Simulation summary

According to RPBE, Sn on Mo's site in MoSi2 (I4/mmm) (remark: not checked against measurements; may not be converged with the cell's size) has a defect formation energy relative to the lowest-energy Sn site at the Mo-rich limit where a native defect becomes spontaneous of 7.21 eV, a defect formation energy relative to the lowest-energy Sn site at the Si-rich limit where a native defect becomes spontaneous of 0.00 eV and a formation energy above that of the most favorable Sn site, for chemical potentials at the middle of their allowed range of 3.19 eV.